First-principles data

compound  symmetry  system  theory  work function φ [eV]
HoPdIn(11-20) surface  No. 189  Ho termination above 3 Pd  r2SCAN  3.8